Computed values

Calculations on the Si3H8* + F* -> SiH3SiH2SiH2* + HF* step on the Si-terminated C54-TiSi2(111) slab with r²SCAN+rVV10//rev-vdW-DF2 (remark: the same calculation in rev-vdW-DF2 missed its lab check) yield an activation barrier with respect to the separately adsorbed reactants of 1.65 eV.
With LAK on r²SCAN geometries, we obtain for an O atom (bonded to 3 Ga; 2.71 Å from the defect) at an O vacancy holding one H (charge -1; as H on metal; the missing O was bonded to 4 Ga; nearest metals Ga at 1.7 Å, Ga at 2.0 Å, Ga at 2.2 Å, Ga at 2.2 Å and Ga at 3.3 Å) in In-Ga-O in the amorphous phase (In:Ga at. ratio 1:2) (remark: such values missed their lab check; a learned potential made the glass; it may ionize in a larger cell; metals trap two of the electrons, and in HSE06 such forms are almost never as stable as charge +1) a C_Q (e²qQ/h) of ¹⁷O of 6.13 MHz.
Calculations on gaseous LaBr2 (name: lanthanum dibromide) with CCSD(T)//ωB97X-D3(BJ) (remark: not checked against measurements; spin-contaminated) yield a vertical electron affinity EA_v of 1.40 eV.
With HSE06, we obtain for the (H_i + H_i) complex in beta-trisilicon tetranitride (in its lowest form at each charge) (remark: not checked against measurements) a ΔEf (q = 0) at a hydrostatic volume change ΔV/V0 = -1.5% of 27 meV, a ΔEf (q = 0) at a hydrostatic volume change ΔV/V0 = +1.5% of -26 meV, a ΔE_form (-2% biaxial strain, (001) plane, q = 0) of 125 meV, a ΔE_form (+2% biaxial strain, (001) plane, q = 0) of -112 meV, a change in defect formation energy at -1% strain under uniaxial stress along [100] for charge state 0, most favorable orientation of 20 meV and a change in defect formation energy at +1% strain under uniaxial stress along [100] for charge state 0, most favorable orientation of -15 meV.
Calculations on one N atom replacing one O atom in amorphous In-Ga-Zn oxide (In:Ga:Zn atomic ratio 10:1:1) (at an O site originally bonded to In at 2.08 Å, Zn at 2.09 Å, In at 2.11 Å, In at 2.52 Å, Fermi level at the conduction band minimum, against ½N2 and ½O2) with HSE06 (relaxed in HSE06) (remark: a learned potential made the glass; not checked against measurements, and a related check on crystals missed; one site in one model; may include the glass's own relaxation) yield an E_f (q = +1) of 5.10 eV and an E_f (q = -1) of 4.23 eV.
Calculations on an intermediate in the gas-phase ligand-exchange reaction IrCl(CO)3 + AlH(CH3)2 → IrH(CO)3 + Al(CH3)2Cl (singlet, with both the old and the new bonds, off the path) with ωB97X-D3(BJ) yield a ΔS(298 K, 1 bar) relative to separated reactants of -177.9 J/(mol K), a d(Ir–Al) of the additional bond between the reactants of 2.75 Å, a Mayer bond order of the extra iridium–aluminum bond connecting the two reactant fragments of 0.20 and a Σq_Hirshfeld (atoms of reactant 1) of 0.00 e.
With transition-state theory on rev-vdW-DF2//r²SCAN+rVV10 (no better than guessing on published processes), we obtain for the initial uptake of (2,4-dimethylpentadienyl)(ethylcyclopentadienyl)ruthenium after the inhibitor aniline (100 Pa; a full layer wherever it stays) on bare TiN(100) versus amorphous SiO2 with 4.1 OH per nm² (precursor at 10 Pa) (remark: this method missed its lab check on sticking probabilities; first steps on ideal surfaces, not a film's selectivity; one patch of a glass that a learned potential made; the limits are for a further step that takes 1 s or no time; the slab has a lower form; this approach missed its lab check on selectivity; uptake on SiO2 is rough; uptake on TiN(100) is rough) a lower-bound estimate of the decadic logarithm of the uptake-rate ratio of TiN(100) to SiO2 at 150 °C of -67.8 and an upper limit of the base-10 logarithm of the uptake rate on TiN(100) relative to SiO2 at 150 °C of -58.4.
With RPBE on rescaled r²SCAN geometries, we obtain for Nb (Im-3m) (remark: not checked against measurements) a bulk ballistic G/A along [10-1] (T = 300 K) of 1.83 ×10¹⁵ S/m².
Calculations on the (111) coherent twin boundary in elemental ruthenium (Fm-3m) (under 3% compressive strain along the plane's normal, counting the work against that constant stress) with LDA on r²SCAN geometries (remark: not checked against measurements) yield a fault energy per unit area of -345 mJ/m².
Calculations on an isolated Tc⁰–Hg⁰ atom pair (lowest electronic state found, relative to the separate atoms) with scalar-relativistic ωB97M-V (remark: not checked against measurements) yield an interaction potential at an internuclear distance of 1.5 Å of 34.77 eV, an interaction potential at an internuclear distance of 1.6 Å of 23.97 eV, an interaction potential at an internuclear distance of 1.8 Å of 10.89 eV, an interaction potential at an internuclear distance of 2 Å of 4.714 eV, an interaction potential at an internuclear distance of 2.2 Å of 1.945 eV and an interaction potential at an internuclear distance of 2.4 Å of 0.651 eV.
Calculations on the reaction O-H* + SiHMe(OEt)2 → O-SiHMe(OEt)* + EtOH (first ligand exchange) on OH-covered a-SiO2 with 4.1 OH nm⁻² (1.45 nm² cell) with RPBE//r²SCAN+rVV10 (remark: r2SCAN+rVV10 missed its lab check on barriers; one patch of a glass that a learned potential made) yield a forward reaction barrier from the adsorbed state of 1.22 eV, a saddle-point energy relative to the separated reactants of 1.22 eV and an energy barrier of the reverse surface reaction, from adsorbed products of 1.12 eV.
With r²SCAN+rVV10, we obtain for a freestanding nanosheet of polar Pmn2_1-phase HfO2 with (110) faces and 5 cation layers (indexed on a 3.4 × 5.1 × 3.8 Å cell, in-plane lattice relaxed, with areas as cut, bare) (remark: not checked against measurements; the film left that phase as it relaxed, and what it became depends on the search) an average bond length in cation layer 1 from the surface (averaged over both surfaces) of 2.153 Å, an average bond length in cation layer 2 from the surface (averaged over both surfaces) of 2.141 Å and an average bond length in cation layer 3 from the surface (averaged over both surfaces) of 2.136 Å.
Calculations on the reaction Si-CH3 + HCl → Si-Cl + CH4 of one molecule with one Si-CH3 bond in amorphous SiC:H dielectric whose H atomic fraction is 42% (represented by Si40C44H60) (at one 1.88 Å bond picked for a low transition state and as typical, with the attacked Si bonded to 4 C, and the leaving C to 3 H and 1 Si at angles of 106°, 108° and 120° to the bond) with PBE0-D3(BJ) on r²SCAN+rVV10 geometries (remark: the same calculation in r2SCAN+rVV10 missed its lab check on reaction energies; the glass is a bond-switching model) yield a net reaction energy (zero at infinitely separated molecule and glass, byproduct evolved as free gas, exothermic negative) of -1.26 eV.
With rev-vdW-DF2, we obtain for CF3 adsorbate on a clean RuAl(110) substrate (coverage 1.00 per nm², intact) (remark: the same calculation in r2SCAN+rVV10 missed its lab check; at best metastable, as a reacted form is lower in r2SCAN+rVV10) an adsorbate binding energy Eb (more negative = stronger binding) of -2.31 eV.
Calculations on the gas-phase reaction YCp3(NMe3) → YCp3 + NMe3 with a collision-limit estimate on r²SCAN-D4//PBE0-D3(BJ) (remark: not checked against measurements; at the collision or kT/h limit) yield a log10(k∞,max/s⁻¹) at 300 °C of 13.1.
Calculations on an isolated Tc⁰–Cd⁰ atom pair (lowest electronic state found, spin-unrestricted) with scalar-relativistic r²SCAN yield a number of spin-up minus spin-down electrons with the atoms 2.4 Å apart of 5 and a number of spin-up minus spin-down electrons with the atoms 2.6 Å apart of 5.
With optB88-vdW//r²SCAN+rVV10, we obtain for the reaction Ru(EtCp)(NC4H4) → C11H12NRu* + H* (by C-H scission; Ru(EtCp)(NC4H4) = (ethylcyclopentadienyl)(pyrrolyl)ruthenium) on bare Co(0001) (0.84 nm² cell) (remark: not checked against measurements) a ΔEr for forming the adsorbed products from the non-interacting reactants of -1.93 eV.
Calculations on the reaction SiHCl(g) + H* → SiH2Cl* (insertion in a surface bond) at a surface Si atom on H-covered Si(110) (1.25 nm² cell) with r²SCAN+rVV10 yield a d(Si–Si) at the TS (bond formed) of 2.38 Å, a R(Si-H) in the transition-state geometry, new bond of 1.67 Å, a d(Si–H) at the TS (bond cleaved) of 1.78 Å and a lower limit of the transition-state imaginary frequency of 287 cm-1.
Calculations on the gas-phase dissociation W(NtBu)2(NMe2)⁺ → W(NtBu)(NMe2) + NtBu⁺ (rearranged) with ωB97M-V//ωB97X-D3(BJ) (remark: not checked against measurements; a ground state's spin is unsure) yield a dissociation energy at 0 K of 5.13 eV.
With r²SCAN + a Boltzmann size-effect model, we obtain for Pd5AgP (P4/mmm) ((001) top surface, current along [100], single crystal with fully diffuse surfaces) (remark: not checked against measurements; its bulk resistivity comes from a calculation that missed its lab check) an electrical resistivity at T = 295 K for a square cross-section interconnect line with 5 nm width of 32.9 μΩ cm, an electrical resistivity at T = 295 K for a square cross-section interconnect line with 10 nm width of 20.8 μΩ cm and an electrical resistivity at T = 295 K for a square cross-section interconnect line with 20 nm width of 14.6 μΩ cm.
With transition-state theory on optB88-vdW//r²SCAN+rVV10, we obtain for the reaction O-H* + MoO2Br2 → O-MoO2Br* + HBr on amorphous TiO2 film surface with an areal OH density of 4.1/nm² (1.46 nm² cell, gas at 10 Pa) (remark: r2SCAN+rVV10 missed its lab check on sticking probabilities; a higher saddle may lie on the way; a lower path may exist; one patch of a glass that a learned potential made) a log10(net TOF / s⁻¹) at 150 °C, without competing reactions of 4.2, a log10(net TOF / s⁻¹) at 250 °C, without competing reactions of 4.1, a log10(net TOF / s⁻¹) at 350 °C, without competing reactions of 4.0 and a log10(net TOF / s⁻¹) at 450 °C, without competing reactions of 3.8.
Calculations on the reactant complex of the gas-phase silylation Cu(Me-amd) + Si2H6 → Cu(SiH3) + SiH3N(C(CH3)(NCH3))(CH3) (singlet; Me-amd: N,N'-dimethylacetamidinate) with ωB97M-V//ωB97X-D3(BJ) (remark: not checked against measurements) yield an enthalpy minus the summed enthalpies of the isolated reactants, all at 298 K of -100.0 kJ mol⁻¹.
Calculations on wz-GaN:Sc (25 at.% of cations) with Sc in unbroken [0001] columns (stress-free, Ga36Sc12N48 cell, uniform polarization reversal through the layered hexagonal structure) with r²SCAN+rVV10 yield a Ps = ΔP/2 along the c axis of 121.0 μC/cm2, a mean anion displacement relative to the cations of 1.210 Å and a mean effective charge of an anion over its switching displacement of -3.00 e.
With rev-vdW-DF2//r²SCAN+rVV10, we obtain for the reaction OH* + BuSH → SBu* + H2O (BuSH = butanethiol) on hydroxylated monoclinic ZrO2(-111) with 4.5 bridging OH nm⁻² (1.33 nm² cell) (remark: not checked against measurements) a ΔEr for forming the adsorbed products from the non-interacting reactants of -1.10 eV, an overall reaction energy, separated reactants to separated products of -0.10 eV and an E_des of the gaseous product of 1.00 eV.
Calculations on Cl⁻ production by DEA to gas-phase AlFCl with AlF as the neutral fragment with r²SCAN-D4//ωB97X-D3(BJ) (remark: not checked against measurements) yield a 0 K thermochemical threshold energy of -0.34 eV.
With ωB97X-D3(BJ), we obtain for the oxidative addition Ni(CO)3(g) + Si2H6(g) → Ni(SiH3)2(CO)3(g) (remark: the bond is only partly broken in the product) a ΔS of reaction at 1 bar and 298 K of -158.0 J/(mol K) and a zero-point vibrational energy contribution to the heat of reaction of 9.8 kJ mol⁻¹.
With RPBE ΔSCF on r²SCAN+rVV10 geometries, we obtain for an S atom (in OS; bonded to O, and to 2 Ir of the surface) of reacted SOCl2 (split into OS (on Ir) and 2 × Cl (on Ir)) on bare Ir(111) surface (coverage 0.98 per nm²) (remark: not checked against measurements; other products may be lower) a S 2p3/2 core-level shift relative to S bonded to O and 2 Cl in gas-phase SOCl2, with the work function of the adsorbate-free surface added of -5.33 eV.
With r²SCAN+rVV10, we obtain for cubic zincblende Al0.83Sc0.17N having O on 6.25% of its anion sites and compensating vacancies on 2.08% of its cation sites (stress-free, one quasi-random Al39Sc8N45O3 cell) a CN_eff(Al) of 4.0, a d_mean(Al), bond length of 1.896 Å, a CN_eff(Sc) of 4.0, a d_mean(Sc), bond length of 2.048 Å, a CN_eff(N) of 3.9 and a d_mean(N), bond length of 1.916 Å.
With r²SCAN+rVV10, we obtain for lanthanum-doped wurtzite Al0.75Sc0.25N (16.7% of cation sites) ((0001) film at 0% biaxial strain, one quasi-random Al28Sc12La8N48 cell) a mean BEC of N perpendicular to c of -2.98 e and an average Born effective charge of N along the c axis of -3.08 e.
Calculations on wurtzite AlN with Ca on 4.17% of the cation sites and Si on 4.17% of the cation sites (stress-free, one quasi-random Al44Ca2Si2N48 cell) with LDA yield an open-circuit LA velocity along c, vL^D of 10.69 km/s.
With transition-state theory on HSE06-D3(BJ)//r²SCAN+rVV10 (no better than guessing on published processes), we obtain for the initial uptake of trichloro(cyclopentadienyl)hafnium with no inhibitor on OH-terminated amorphous WO3 (4.1 groups/nm², a model for natively oxidized W) compared to OH-terminated amorphous SiO2 (4.1 groups/nm²) (precursor at 10 Pa) (remark: r2SCAN+rVV10 missed its lab check on sticking probabilities; first steps on ideal surfaces, not a film's selectivity; one patch of a glass that a learned potential made; the slab has a lower form; this approach missed its lab check on selectivity; uptake on SiO2 may be too low) a log10 of the uptake rate on oxidised W over that on SiO2 at 150 °C of 0.3, a log10 of the uptake rate on oxidised W over that on SiO2 at 250 °C of 0.6 and a log10 of the uptake rate on oxidised W over that on SiO2 at 350 °C of 0.5.
With one-shot HSE06 on r²SCAN+rVV10 orbitals and geometries, we obtain for free-standing Al2O3(100) (θ parent phase, C2/m, thickness of 6 cation layers) (indexed on a 11.8 × 2.9 × 5.6 Å cell, 2×1 cell, with 2 H2O taken up on each face per 33 Å² cell) (remark: not checked against measurements; sensitive to the arrangement of H) a Δ(E_vac − E_VBM) relative to the bare film (bulk VBM, mean of the two faces) of -1.00 eV.